Simulation summary

Task: estimate the r²SCAN+rVV10 result for a (210)-oriented surface of NbRuSb half-Heusler.
Answer: surface energy 2.43 J m-2

Q: What does r2SCAN give for Zr (Fm-3m)?
A: The phonon-limited resistivity at 300 K along the most conductive direction (r2SCAN, with any spin-orbit correction) is 34.18 μΩ cm.

Q: What does r2SCAN give for Mn7GaN2 (P4/mmm)?
A: The B0 is 121 GPa.

Q: What does r2SCAN give for a (311)-oriented surface of C15 ZrW2?
A: The surface energy is 3.11 J m-2.

Q: What does strained cells' stresses (r²SCAN+rVV10) give for chalcopyrite CuGaTe2 (I-42d) (temperature: 600, carriers: electrons, doping: 19)?
A: The longitudinal (P-wave) modulus fed into AMSET is 96 GPa.

Q: What does Boltzmann equation in the hybrid HSE06 give for HfVO4 (P2/c) (temperature: 300)?
A: The mean relative phonon linewidth at 300 K (BTE, HSE06) is 1.94 % and the relative coherence contribution to the lattice thermal conductivity at 300 K (BTE, HSE06) is 5.29 %.

Q: What does r2SCAN give for Sc3Pt4In (Pmma)?
A: The net magnetic moment μ is 0.00 μB per atom.

Task: estimate the r²SCAN+rVV10 result for CrPSe3 (C2/m).
Answer: B0 34 GPa